r²SCAN run on samarium hydroxide sulfate (Sm(SO4)(OH)) (space group P2_1/c, monoclinic) (remark: without LO-TO splitting) finished: ω_max(Γ) = 3683 cm^-1
PBEsol + SOC run on CaAuIn2 (space group Cmcm) finished: energy of the highest-frequency phonon mode = 23 meV
r²SCAN run on Cu2WO4 (space group P-1, triclinic), 300 K finished: κ_lat (a axis) = 1.6 W m⁻¹ K⁻¹, lattice contribution to the b-axis thermal conductivity = 0.93 W m⁻¹ K⁻¹, κ_L along c = 1.2 W m⁻¹ K⁻¹
r²SCAN run on BiGa3(BO3)4 (space group R32, rhombohedral), 600 K finished: cubic-to-harmonic force ratio in percent at classical thermal displacements = 18, four-phonon share of heat-carrying phonon scattering in per cent = 13, percentage contribution of tunneling to thermal conductivity = 24
r²SCAN+rVV10 and r²SCAN run on ordered Sn0.5Ge0.5Te (space group R3m, rhombohedral) finished: elastic stiffness C11 = 64.3 GPa, elastic stiffness C12 = 23.3 GPa, elastic stiffness C13 = 15.3 GPa, elastic stiffness C33 = 28.8 GPa, elastic stiffness C44 = 13.5 GPa, elastic stiffness C14 = -4.1 GPa
r²SCAN+U run on CsCr(CO3)2 (space group R-3, rhombohedral), 600 K finished: cubic-to-harmonic force ratio in percent at classical thermal displacements = 19, four-phonon share of heat-carrying phonon scattering in per cent = 24, percentage contribution of tunneling to thermal conductivity = 18
r²SCAN run on LaTiAsO2 (space group Cmcm, orthorhombic) (remark: may be too low, without LO-TO splitting) finished: maximum phonon frequency = 657 cm^-1
r²SCAN run on Nd2Be2SiO7 (space group P-421m) finished: clamped-ion dielectric permittivity ε(∞) = 3.49, ε_ion = 6.82, real part of the refractive index = 1.87, birefringence δ = 0.040, sub-bandgap reflectance = 0.092, α_el = 14.7 Å³ per formula unit
HSE run on Sr3Ta2O8 (space group R-3m) finished: clamped-ion dielectric permittivity ε(∞) = 3.22, real part of the refractive index = 1.80, birefringence δ = 0.034, sub-bandgap reflectance = 0.081, α_el = 20.8 Å³ per formula unit
r²SCAN run on CdZn3Se4 (space group P-43m) finished: clamped-ion dielectric permittivity ε(∞) = 6.46, ε_ion = 3.28, real part of the refractive index = 2.54, birefringence δ = 0.000, sub-bandgap reflectance = 0.189, α_el = 29.8 Å³ per formula unit
HSE run on MgTi2VO6 (space group R3, rhombohedral) finished: clamped-ion dielectric permittivity ε(∞) = 6.79, real part of the refractive index = 2.61, birefringence δ = 0.174, sub-bandgap reflectance = 0.198, α_el = 16.2 Å³ per formula unit
HSE06 + SOC run on Ta2NiSe7 (space group C2/m, monoclinic), free holes finished: thermopower at 900 K for a doping level of 1e+18 cm⁻³ = -2 uV/K, thermopower at 900 K for a doping level of 1e+19 cm⁻³ = -1 uV/K, thermopower at 900 K for a doping level of 1e+20 cm⁻³ = 8 uV/K, thermopower at 900 K for a doping level of 1e+21 cm⁻³ = 53 uV/K